Computed values

LAK on r2SCAN geometries predicts that an O atom (bonded to 4 Zn; 3.57 Å from the defect) at interstitial H (charge -1; as a hydroxyl; nearest metals Zn at 2.4 Å, Zn at 2.5 Å, Zn at 2.5 Å, Zn at 2.6 Å and In at 3.0 Å) in a-In-Zn-O (cation ratio In:Zn = 2:1) (remark: such values missed their lab check; a learned potential made the glass; it may ionize in a larger cell; metals trap two of the electrons, and in HSE06 such forms are almost never as stable as charge +1) has an oxygen-17 quadrupolar coupling C_Q of 1.04 MHz.